Calculated properties

HgYBaLi5Sb4 (space group P3m1) / r²SCANh / volume 24 Å³/atom